Computed values

crystal, space group, case, functional, result
scandium indium aluminum nitride Sc₂InAl₃N₆, #38, +1% biaxial strain in the (001) plane, PBE, strain normal to the (001) plane -0.821 %
Sc3InAl2N6, Cm, -0.75% biaxial strain in the (001) plane, r2SCAN+D3(BJ), mean electronic relative permittivity 7.497; long-wavelength refractive index (mean over directions) 2.738